At the GW (G0W0 from r2SCAN) level, NaInGe2O6 [C2/c] (start: r²SCAN) shows a calculated energy band gap of 5.33 eV.
According to r2SCAN's bands fitted to HSE06's (with spin-orbit coupling), CaBi₄O₉ [P2/c] has an energy gap E_g of the band structure used, at the HSE06+SOC level of 2.38 eV.
According to HSE06, CuPt₂Se₄ [P2/m] has a calculated energy band gap of 0.44 eV.
At the a photodiode's simulation (drift-diffusion, with HSE06's gap and carriers and r2SCAN+rVV10's spectrum) level, InSb₃S₆ [P2₁/m] shows a photodiode cut-off frequency of 2.07 GHz, a bandwidth-efficiency product (BEP) of 1.46 GHz, a saturation photocurrent density of 752.1 A/cm² and a quantum efficiency η at λ = 980 nm of 70 %.
According to r²SCAN, Y₄MnS₇ [Cm] has a rigidity modulus of 37 GPa and a modulus of elasticity of 96 GPa.
At the r²SCAN level, HfTaAs [Pnma] shows a bulk modulus B of 180 GPa.
At the r²SCAN level, ZrRuCu [Cmcm] shows a net magnetic moment μ of 0.00 Bohr magnetons per atom.
At the r2SCAN+rVV10 level, ordered Hg₀.₅Cd₀.₅Te [P4̄m2] shows a rigidity modulus of 13 GPa and a modulus of elasticity of 37 GPa.